1. Pb2CGe in P-4m2: DFT (r2SCAN) elastic Debye temperature 177.5 K
2. ordered W₀.₅Mo₀.₅S₂, ultrathin sheet: DFT (PBE) electron affinity 5.70 eV
3. Al₂TaVO₈ in Cm, no. 8: r2SCAN+rVV10 (remark: doubtful) mean electron mass 3.38 m_e
4. HgZnSSe in R3m, -3.6% uniaxial strain along [0001], other dimensions held: DFT-LDA (remark: without LO-TO splitting) top optical phonon 322 cm-1
5. Cu₂ZnGeTe₄ in I4̄2m, no. 121, +3% [001] uniaxial strain, lateral dimensions fixed: PET-OMat-S (machine-learned potential) lowest optical phonon at the zone centre (negative if imaginary) 53.04 cm⁻¹
6. LaBaAlTiO6 in F-43m: DFT (PBE) (remark: doubtful) hole mass (harmonic mean over directions) 1.091 m_e
7. ordered ZnS₀.₅Se₀.₅ in P3m1, no. 156: GW (G0W0 from PBEsol) theoretical band gap 2.51 eV
8. SiO₂ in P6₂22, no. 180, (101̄0) in-plane biaxial strain of -1.2%: GLLB-SC (remark: doubtful: the differences between the cells may be largely numerical noise or rounding) mean electron mass 0.57 m_e; vs experimental value: SiO2 (amorphous): electron mass = 0.5 m_e (film, tunnelling effective mass, thermally grown thin oxide, Fowler-Nordheim tunnelling)